DFT-PBEsol run on CoTi3Si2 (Pnnm, No. 58) finished: Debye temperature from elastic constants = 610.4 K
DFT-PBEsol run on Al2NiTa, (110)-cut slab, about 8 Å thick (on the ordered crystal's own axes), with Ti for the outermost Al finished: mean nearest-neighbour distance = 2.515 Å, vertical height h between the lowest and highest atoms = 6.346 Å, nearest-neighbour distance from a substitution site to the rest of the slab = 2.520 Å
AM05 run on Fe2ScBa3O9 (P-3m1, No. 164) finished: mean density of states in a window of roughly ±0.4 eV centred on EF = 0.295 states/eV per atom, spin polarization P close to the Fermi level = -2.66 %, largest local spin magnetic moment μ_spin = 2.587 Bohr magnetons
hybrid DFT (HSE06) run on (11-20) CrMgRbF6 surface (P312, No. 149), 10.5 Å film finished: electron affinity (EA) = 3.63 eV